Computed values

* shorted metal-ferroelectric-metal structure of Pca2_1 Hf$_{0.5}$Zr$_{0.5}$O$_{2}$(001) with W(110) as top and bottom electrodes, 8 cation planes thick, ordered alloy, bcc W strained to fit the film, abrupt single-domain model, polarization counted from cubic fluorite, with Nb in place of all the outermost cations and 1/2 O added for each outermost cation at its top interface, at the top electrode: LDA on r2SCAN+rVV10 geometries (remark: the same calculation in r2SCAN+rVV10 missed its lab check; includes any change in the interface's bonding) ferroelectric modulation of the electron barrier height (polarisation away from minus towards the electrode) 0.20 eV